Within r²SCAN+rVV10, Ag2SbSeS2 (space group Cmc21) is found to have a states at Fermi level with spin-orbit coupling of 0.39 per eV per atom.